Calculated properties

Calculations on Si on B's site next to a vacancy of N in BN [F-43m] (charge +1, spin 1/2, about Cs symmetry, nucleus: B with 4 N at 1.55 to 1.56 Å, 2.47 Å from the atom with the most spin, mean of 2 alike) with HSE06 (remark: in a test radical the isotropic part was over 25% off the all-electron value) yield a principal ¹¹B hyperfine value (smallest in size) of 9.52 MHz, a principal ¹¹B hyperfine value (middle in size) of 9.81 MHz, a principal ¹¹B hyperfine value (largest in size) of 15.0 MHz and a core-polarization part of the isotropic ¹¹B hyperfine coupling of -1.39 MHz.